When a Ga atom (bonded to 5 O at 1.88 to 2.01 Å) in amorphous In-Ga oxide (In:Ga = 1:5) (defect-free, quenched sample 8) is calculated with LAK on r2SCAN geometries (remark: such values missed their lab check; a learned potential made the glass; the sign means little, as η is near 1), the NQCC C_Q for Ga-71 is 12.9 MHz.
When a Ga atom (bonded to 5 O; 3.25 Å from the defect) at an O vacancy (charge 0; the missing O was bonded to 3 Ga; nearest metals Ga at 1.7 Å, Ga at 1.7 Å, Ga at 2.1 Å, Ga at 3.1 Å and Ga at 3.2 Å) in amorphous Ga2O3 is calculated with r2SCAN meta-GGA (remark: such values missed their lab check; a learned potential made the glass), the NQCC C_Q for Ga-71 is 18.0 MHz and the EFG asymmetry parameter η is 0.03.
We ran LAK on r2SCAN geometries on a Ga atom (bonded to 4 O; 3.72 Å from the defect) at an O vacancy holding one H (charge +1; as H on metal; the missing O was bonded to 1 In, 1 Ga and 1 Zn; nearest metals Ga at 1.8 Å, Zn at 2.3 Å, In at 2.6 Å, Ga at 3.2 Å and Zn at 3.3 Å) in a-In–Ga–Zn–O with cation ratio In:Ga:Zn = 1:2:1 (remark: such values missed their lab check; a learned potential made the glass; the sign means little, as η is near 1) and found that its NQCC C_Q for Ga-71 is 26.3 MHz.
We ran HSE06 on r2SCAN geometries on a Ga atom (bonded to 5 O; 3.06 Å from the defect) at interstitial H (charge -1; as H on metal; nearest metals In at 1.8 Å, Ga at 2.5 Å, Zn at 2.7 Å, In at 3.0 Å and Ga at 3.1 Å) in a-In–Ga–Zn–O with cation ratio In:Ga:Zn = 3:2:1 (remark: such values missed their lab check; a learned potential made the glass; usually not the lowest form at this charge) and found that its NQCC C_Q for Ga-71 is 26.7 MHz.